r²SCAN predicts that PuSc2AgO8 [C2/m, #12] has a size of the spin moment per plutonium atom with spin-orbit interaction included of 0.94 μ_B. r2SCAN+U gives PuU3Tl4O12 [C2/m, #12] a size of the spin moment per plutonium atom with spin-orbit interaction included of 3.40 μ_B.